According to ωB97X-D3(BJ), gaseous Cr(acac)3 (name: tris(acetylacetonato)chromium) has a central atom–ligand distance d(Cr–O) of 1.969 Å, a θ_min(O–Cr–O) of 89 deg and a largest oxygen–chromium–oxygen bond angle of 179 deg.

At the HSE06 hybrid DFT level, wz-Al0.83Sc0.17N with a cation-site Lu concentration of 4.17% (zero stress, one Al38Sc8Lu2N48 special quasirandom structure (SQS)) (remark: the same calculation in r2SCAN+rVV10 missed its lab check) shows an electronic dielectric constant in the basal plane of 4.54 and an optical dielectric constant along the c-axis of 4.71.